DFT results

We ran r²SCAN on RbPaO3 in Pm-3m, #221 and found that its mass density is 7.19 g/cm^3, its energy relative to competing phases is -161 meV atom⁻¹ and its cohesive energy (E_coh) is 6.49 eV/atom.

When BiSb3S6 in P2_1/m, #11 (plane: (0 0 1), donors: 5, acceptors: 5, bias: 0.3, permittivity: 12) is calculated with HSE06 with spin-orbit coupling, the calculated difference between the lowest direct and fundamental band gaps (E_dir − E_g) is 0.09 eV and the electron density-of-states effective mass on the n side is 0.68 m_e.

When orthorhombic dinickel silicide is calculated with r²SCAN, the spectral width of the hyperbolic region is 0.00 eV, the CIELAB chroma C*_ab is 5, the CIELAB lightness is 76.5, the a* is 1, the yellowness (b*) is 5 and the minimum plasma frequency over polarization directions is 4.24 eV.

We ran r²SCAN on MgCoF6 in R-3, #148 and found that its volume per atom is 12.2 Å³ per atom.

We ran Boltzmann equation in r2SCAN, with Zr's mass set to 118.7 on half-Heusler zirconium nickel stannide (temperature: 300, mass of: Zr, mass: 118.7) and found that its coherence fraction κ_C/(κ_P + κ_C) at 300 K from r2SCAN BTE calculations with one element's mass modified is 0.67 %, its relative weight of four-phonon processes in the scattering of heat-conducting phonons at 300 K after changing the mass of one atomic species (r2SCAN Boltzmann transport) is 4.6 %, its phonon mean free path at 50% cumulative lattice thermal conductivity at 300 K (BTE, r2SCAN, one element's mass changed) is 46.7 nm, its a-axis lattice thermal conductivity κ_lat at 300 K with mass substitution on one element (r2SCAN, phonon BTE) is 20.80 W/m·K, its r2SCAN lattice thermal conductivity κ_lat in the b direction at 300 K from the Boltzmann transport equation with one element's mass altered is 20.80 W/m·K and its r²SCAN Boltzmann transport lattice thermal conductivity κ_lat along c at 300 K with an artificial mass for one element is 20.80 W/m·K.

We ran r2SCAN's bands fitted to HSE06's (with spin-orbit coupling) on Mg2GeS4 in Pnma, #62 and found that its energy gap E_g of the band structure used, at the HSE06+SOC level is 3.47 eV.

When Cu2MgSnTe4 in I-42m, #121 is calculated with r2SCANh, the calculated band gap is 0.95 eV.

When the (001) surface of Fe5Al6 in Immm is calculated with r²SCAN, the E_vac − E_F is 4.41 eV.

When MgPd2Si in Cmcm, #63 is calculated with r²SCAN, the ratio of the second-largest to the largest principal plasma energy is 0.84, the fraction of incident solar radiation absorbed by a flat surface is 40 %, the visible light transmittance of a film 10 nm thick is 27 %, the plasmonic figure of merit −ε′/ε″ at 633 nm is 0.28, the reflectance R at λ = 633 nm is 61 % and the reflectivity difference ΔR between polarisations at λ = 633 nm is 8 points.

When TlPbBr3 in Cmcm, #63 is calculated with HSEsol, the volume per atom is 33.8 Å³ per atom.

When silicon(IV) oxide in I-42d, #122 is calculated with HSE06, the calculated band gap is 7.88 eV. Measurements on SiO2 (amorphous, fused silica) find a band gap of 9.0 eV (298 K).

When Cu6AgGa6 in Immm, #71 is calculated with r²SCAN, the heat of formation is -0.06 eV/atom.

When GeIrO4 in Cmmm is calculated with r²SCAN, the heat of formation is -1.28 eV/atom.

We ran r2SCAN, Reuss's bound at 300 K on lime (calcia) and found that its bulk modulus in the Reuss approximation at T = 300 K from the r2SCAN meta-GGA is 111.1 GPa. In the lab, it shows a bulk modulus of 111 GPa (300 K).

We ran r2SCAN's bands fitted to HSE06's (with spin-orbit coupling) on HgBeS2 in I-42d and found that its energy gap E_g of the band structure used, at the HSE06+SOC level is 2.49 eV.

When YFe2B2 in I4/mmm, #139 is calculated with r²SCAN, the shear elastic modulus is 87 GPa and the modulus of elasticity is 217 GPa.

When AlTa2O6 in P42/mnm is calculated with r2SCANh, the calculated minimum direct band gap is 1.49 eV, the calculated E_g^SOC is 1.40 eV, the mass density is 8.42 g/cm^3 and the energy relative to competing phases is 33 meV atom⁻¹.

We ran r2SCAN+rVV10 on MgHg2Te3(010) in Cc, #9 and found that its γ_surf is 0.31 J m⁻².

When SrLaPb6 in P4/mmm, #123 is calculated with r²SCAN, the mass density is 9.93 g/cm^3, the energy relative to competing phases is 0 meV atom⁻¹, the cohesive energy (E_coh) is 3.32 eV/atom and the Fermi-level density of states is 0.66 per eV per atom.

When SrCuF4 in I4/mcm, #140 (temperature: 300, mass of: Cu, mass: 16.0) is calculated with Boltzmann equation in the hybrid HSE06, with Cu's mass set to 16 (remark: without scattering by spins), the average lattice thermal conductivity at 300 K from the Boltzmann transport equation (HSE06, mass of one element changed) is 3.77 W/m·K, the phonon thermal conductivity κ_ph in the best heat-conducting direction at 300 K from HSE06 Boltzmann transport, with the mass of one atomic species altered is 3.85 W/m·K, the smallest eigenvalue of κ_lat (HSE06, phonon BTE, T = 300 K, one element's mass altered) is 3.62 W/m·K, the lattice thermal conductivity anisotropy ratio κ_max/κ_min at 300 K (BTE, HSE06, one element's mass changed) is 1.06, the mean lattice thermal conductivity κ_l at 300 K from HSE06 Boltzmann transport, with all elements monoisotopic and one assigned a different mass is 3.78 W/m·K and the a-axis phonon thermal conductivity κ_ph at T = 300 K from HSE06 Boltzmann transport with one element's mass artificially changed is 3.85 W/m·K.

When delafossite YCuO2 in R-3m, #166 is calculated with r²SCAN, the κ_ph,a (300 K, r2SCAN BTE) is 18.04 W/m·K, the lattice thermal conductivity along the b axis at 300 K (BTE, r2SCAN) is 18.04 W/m·K, the κ_ph ∥ c (300 K, BTE, r2SCAN) is 24.83 W/m·K, the phonon mean free path at 50% cumulative lattice thermal conductivity at 300 K (BTE, r2SCAN) is 136.9 nm, the isotropic average of the lattice thermal conductivity tensor at 300 K without isotopic disorder (phonon Boltzmann equation, r2SCAN meta-GGA) is 20.65 W/m·K and the proportion of heat-carrying phonon scattering due to four-phonon interactions in an r2SCAN BTE calculation at 300 K is 15.0 %.

We ran r2SCAN, with independent particles on Hf4C3O in Cmmm, #65 and found that its extinction coefficient κ of the film at a wavelength of 365 nm is 1.55 and its 365 nm refractive index (RI) of the film is 2.48.

We ran r²SCAN on silver(I) sulfide in Cmcm, #63 and found that its mass density is 6.73 g/cm^3, its energy relative to competing phases is -46 meV atom⁻¹ and its cohesive energy (E_coh) is 3.02 eV/atom. In experiments on Ag2S (P21/c), the cohesive energy is 3.03 eV per atom (heats of formation). In experiments on Ag2S (acanthite, P21/c), the density is 7.3 g/cm³ (specific gravity).

We ran r²SCAN on CrTi3Te6 in C2/m, #12 and found that its heat of formation is -0.74 eV/atom.